Q: What does DFT (r2SCAN) give for the (120) facet of TlAg7Ga8O16 in No. 1?
A: The surface energy per unit area is 0.9 J/m².

Q: What does DFT (r2SCAN) give for the (21-30) facet of MgZnSn in No. 186?
A: The surface energy per unit area is 0.7 J/m².

Q: What does DFT (r2SCAN) give for the (11-2) facet of magnesium dimolybdate (MgMo2O7) in No. 14?
A: The surface energy per unit area is 0.3 J/m².

Task: estimate the DFT (r2SCAN) result for the (110) facet of K2ZnSnSe4 in No. 121.
Answer: surface energy per unit area 0.2 J/m²

Task: estimate the DFT (r2SCAN) result for the (111) facet of BaIn in No. 221.
Answer: surface energy per unit area 0.6 J/m²

Task: estimate the r2SCAN+rVV10 result for the (111) surface of Pt2Bi5 in C2/c.
Answer: surface energy per unit area 0.8 J/m²

Task: estimate the DFT (r2SCAN) result for the (011) facet of ordered Ge0.1875Si0.8125 in No. 1 (remark: may be polar).
Answer: surface energy per unit area 1.5 J/m²

Task: estimate the DFT (r2SCAN) result for the (310) facet of Fe8Ni in No. 139.
Answer: surface energy per unit area 2.6 J/m²

Q: What does DFT (r2SCAN) give for the (110) facet of Pd5Al2Si in No. 55?
A: The surface energy per unit area is 1.5 J/m².

Q: What does DFT (r2SCAN) give for the (001) facet of La17TiSn6O36 in No. 1?
A: The surface energy per unit area is 0.6 J/m².

Q: What does DFT (r2SCAN) give for the (211) facet of C15 HfFe2 in No. 227?
A: The surface energy per unit area is 2.7 J/m².

Task: estimate the DFT (r2SCAN) result for the (0001) facet of MgZn2P2 in No. 164.
Answer: surface energy per unit area 0.6 J/m²

Task: estimate the DFT (r2SCAN) result for the (103) surface of SrPdSn3 in I4mm.
Answer: surface energy per unit area 0.7 J/m²

Q: What does r2SCAN+rVV10 give for the (10-1) surface of RbSb in P21/c?
A: The surface energy per unit area is 0.3 J/m².

Q: What does DFT (r2SCAN) give for the (103) facet of Gd3Zn11 in No. 71?
A: The surface energy per unit area is 1.3 J/m².

Task: estimate the DFT (PBEsol) result for the (0001) facet of Mg3Nb6O11 in No. 164 (remark: may be polar).
Answer: surface energy per unit area 1.5 J/m²